Simulation summary

Within r2SCAN+rVV10, the reaction Hf(NMe2)4 → Hf(NMe2)3* + NMe2* (dissociative adsorption) on bare Ta(110) (1.23 nm² cell) is found to have a d(Hf–N) at the TS (bond cleaved) of 2.92 Å and a lower bound on the TS imaginary frequency of 34 cm^-1.